Cd2TeSe (P3m1)
functional: r2SCAN+rVV10
specific isochoric heat capacity cv at T = 298 K: 0.225 kJ/(kg K)